First-principles data

a-InGaZnO₄ at a low density of 5.53 g/cm³, Zn atom (bonded to 5 O; 3.77 Å from the defect) at an O vacancy (charge 0; the missing O was bonded to 1 Ga and 3 Zn; nearest metals Zn at 1.7 Å, Ga at 1.8 Å, Zn at 2.2 Å, Zn at 3.3 Å and Zn at 3.5 Å)
functional: HSE06 on r2SCAN geometries
remark: such values missed their lab check; a learned potential made the glass
quadrupole coupling C_Q of ⁶⁷Zn: -28.0 MHz